Calculated properties

Interstitial H in LaPd2Sb2 (space group P4/nmm) was studied in r²SCAN+rVV10, where its H binding energy (one added atom) equals -0.38 eV, its partial atomic volume of a single added H atom equals 2.6 Å3 and its H-induced change in net cell magnetic moment (one atom added) equals 0.00 μ_B.
The H(i) defect in cubic W7Mo (space group Im-3m, #229) was studied in r²SCAN, where its H binding energy (one added atom) equals -0.84 eV, its partial atomic volume of a single added H atom equals 2.7 Å3 and its H-induced change in net cell magnetic moment (one atom added) equals 0.00 μ_B.
Within r²SCAN+rVV10, the H(i) defect in tetragonal InSn3Te4 (space group P4/mmm, #123) is found to have a H binding energy (one added atom) of -0.93 eV, a partial atomic volume of a single added H atom of 8.3 Å3 and a H-induced change in net cell magnetic moment (one atom added) of 0.00 μ_B.
Within r²SCAN+rVV10, the H(i) defect in orthorhombic Cd3Zn2TeSe4 (space group Imm2, #44) is found to have a H binding energy (one added atom) of -1.85 eV, a partial atomic volume of a single added H atom of 0.3 Å3 and a H-induced change in net cell magnetic moment (one atom added) of 1 μ_B.
Interstitial H in Hf3ZrN4 (space group P63/mmc) was studied in r²SCAN, where its H binding energy (one added atom) equals -0.52 eV, its partial atomic volume of a single added H atom equals 2.5 Å3 and its H-induced change in net cell magnetic moment (one atom added) equals 0.00 μ_B.
Within r²SCAN, interstitial H in MnNi5 (space group Cmmm) is found to have a H binding energy (one added atom) of -0.06 eV, a partial atomic volume of a single added H atom of 2.2 Å3, a H-induced change in net cell magnetic moment (one atom added) of -0.13 μ_B and a total moment difference M_tot(host) − M_tot(host + one H atom) of 0.13 μ_B.
The H(i) defect in tetragonal CaCuIn5 (space group P4/mmm, #123) was studied in r²SCAN (remark: sensitive to the k-mesh), where its H binding energy (one added atom) equals -0.65 eV.
Within r²SCAN, interstitial H in Mg3Cu3Ga8 (space group Immm) is found to have a H binding energy (one added atom) of -0.64 eV, a partial atomic volume of a single added H atom of 2.9 Å3 and a H-induced change in net cell magnetic moment (one atom added) of 0.00 μ_B.
Interstitial H in Hf2TiN3 (space group I4/mmm) was studied in r²SCAN, where its H binding energy (one added atom) equals -1.66 eV, its partial atomic volume of a single added H atom equals 3.2 Å3 and its H-induced change in net cell magnetic moment (one atom added) equals 0.00 μ_B.
The H(i) defect in NaCl-type indium phosphide was studied in r²SCAN, where its H binding energy (one added atom) equals -0.33 eV, its partial atomic volume of a single added H atom equals 7.7 Å3 and its H-induced change in net cell magnetic moment (one atom added) equals 0.00 μ_B.
Within r²SCAN, the H(i) defect in monoclinic BaPd2Bi2 (space group P21/m, #11) is found to have a H binding energy (one added atom) of -0.25 eV, a partial atomic volume of a single added H atom of 4.3 Å3 and a H-induced change in net cell magnetic moment (one atom added) of 0.00 μ_B.
Interstitial H in LaCu2Ga3 (space group P6/mmm) was studied in r²SCAN, where its H binding energy (one added atom) equals -0.50 eV, its partial atomic volume of a single added H atom equals 3.6 Å3 and its H-induced change in net cell magnetic moment (one atom added) equals 0.00 μ_B.
Within r²SCAN, the H(i) defect in monoclinic Hf2Ti3Si4 (space group P21/c, #14) is found to have a H binding energy (one added atom) of 0.30 eV, a partial atomic volume of a single added H atom of 0.9 Å3 and a H-induced change in net cell magnetic moment (one atom added) of 0.00 μ_B.
Within r²SCAN+rVV10, the H(i) defect in tetragonal Pb3SnTe4 (space group P4/mmm, #123) is found to have a H binding energy (one added atom) of -1.20 eV, a partial atomic volume of a single added H atom of 10.9 Å3 and a H-induced change in net cell magnetic moment (one atom added) of 0.00 μ_B.
Within r²SCAN, interstitial H in TbAuAl2 (space group Cmcm) (remark: 4f moments left out) is found to have a H binding energy (one added atom) of -0.16 eV, a partial atomic volume of a single added H atom of 3.3 Å3 and a H-induced change in net cell magnetic moment (one atom added) of 0.00 μ_B.
The H(i) defect in rhombohedral YMgCu10 (space group R3m, #160) was studied in r²SCAN, where its H binding energy (one added atom) equals 0.01 eV, its partial atomic volume of a single added H atom equals 2.7 Å3 and its H-induced change in net cell magnetic moment (one atom added) equals 0.00 μ_B.